Simulation summary

rhombohedral BaTiO₃ [R3m, No. 160]; optB88-vdW; calculated direct gap Eg,dir: 2.690 eV [measured: BaTiO3 (P4mm): smallest direct gap 3.05 eV (298 K, optical absorption)]
AgCdPO4 [I-4]; r²SCAN0; calculated direct gap Eg,dir: 4.606 eV
Sn₃ZnO₄ [Amm2, No. 38], biaxial ε∥ = -1%, (001) plane; LDA; calculated direct gap Eg,dir: 2.010 eV
RbGaO2 [I-42d]; HSE; calculated direct gap Eg,dir: 4.862 eV
Ba₂BiInS₅ [Cmc2₁, No. 36]; HSE; calculated direct gap Eg,dir: 2.828 eV
CdAlBiTe [R3m, No. 160]; r²SCAN0; calculated direct gap Eg,dir: 1.357 eV
RbCuTe [P6₃/mmc, No. 194], constrained to the KCuTe lattice; r²SCAN; calculated direct gap Eg,dir: 1.242 eV
perovskite KMgF₃, [001], [110] shear strain component = +2.25%; HSEsol; calculated direct gap Eg,dir: 9.813 eV; E_strain: 0.990 meV atom⁻¹; shear stress σs: 1.128 GPa
SnPt2S4Se2 [P3m1], +1.5% uniaxial strain along [1-100]; DD-PBE0; calculated direct gap Eg,dir: 1.304 eV
β-ZrMo₂O₈, -1.5% uniaxial deformation along [001]; optB88-vdW; calculated direct gap Eg,dir: 3.048 eV
chalcopyrite ZnSnN₂; vdW-DF3-opt1 (remark: doubtful: the gap is so narrow that the bands may be crossed or inverted); calculated direct gap Eg,dir: 0.029 eV
Cu2Ga2SeTe3 [C2]; GGA-PBEsol; calculated direct gap Eg,dir: 0.256 eV
SnSi₅ [P3m1, No. 156], biaxial ε∥ = +3%, (0001) plane; B3PW91; calculated direct gap Eg,dir: 1.240 eV
Ga₅AlSb₆ [P3m1, No. 156]; HSE; calculated direct gap Eg,dir: 0.850 eV
Ba2LaTaO6 [R-3], +2.4% biaxial strain in the (10-10) plane, other dimensions held; AM05; calculated direct gap Eg,dir: 3.562 eV
weberite-type La₃TaO₇ [Cmcm, No. 63], +0.5% uniaxial deformation along [100]; GW (G0W0@r²SCAN); calculated direct gap Eg,dir: 5.403 eV [measured: unstrained La3TaO7 (orthorhombic weberite, Cmcm): band gap 4.6 eV]
TiPtSi [F-43m, No. 216], P = 6 GPa; HSE; calculated direct gap Eg,dir: 2.713 eV
CS₂ [R-3c, No. 167], P = 8 GPa; r²SCAN+D3(BJ); calculated direct gap Eg,dir: 2.015 eV
Pb2Hg4Se3S3 [P1]; GW (G0W0@HSE06); calculated direct gap Eg,dir: 2.324 eV
CsKNb₂O₆ [R3m, No. 160]; M11-L; calculated direct gap Eg,dir: 3.207 eV
Zn₄SeS₂Te [Cm, No. 8], +3.6% uniaxial deformation along [100]; vdW-DF-cx; calculated direct gap Eg,dir: 0.742 eV
Be3ZnSe4 [P-43m]; LDA+SOC; calculated direct gap Eg,dir: 2.428 eV
InGa₃P₃As [Amm2, No. 38], +1% uniaxial deformation along [001]; GGA-PBEsol; calculated direct gap Eg,dir: 0.801 eV
ordered MgS₀.₂₅Se₀.₇₅ [I-42m, No. 121]; GGA-PBEsol; calculated direct gap Eg,dir: 2.648 eV
Pb₃Sn₃SeS₅ [Cm, No. 8], (100) biaxial strain, ε∥ = +1.5%, ε⊥ = 0; mBJ; calculated direct gap Eg,dir: 1.530 eV
RbRhTe2 [R3m]; r²SCAN; calculated direct gap Eg,dir: 0.999 eV
Rb₂NaIrF₆ [Fm-3m, No. 225]; HSE; calculated direct gap Eg,dir: 4.512 eV
Mg₆ZrS₈ [Fm-3m, No. 225]; GW (G0W0@HSE06); calculated direct gap Eg,dir: 3.738 eV
RbCdBiI₆ [P312, No. 149], P = 6 GPa; r²SCAN; calculated direct gap Eg,dir: 2.858 eV
InAlCl6 [C2], +1% biaxial strain in the (001) plane, other dimensions held; M06-SX; calculated direct gap Eg,dir: 5.741 eV
ordered Mg₀.₇₅Zn₀.₂₅O [R-3m, No. 166], -0.8% uniaxial deformation along [1-100]; GGA-PBEsol; calculated direct gap Eg,dir: 3.280 eV
HfPb2GeO8 [Pmmm]; r²SCAN-L (remark: doubtful: the gap is so narrow that the bands may be crossed or inverted); calculated direct gap Eg,dir: 0.025 eV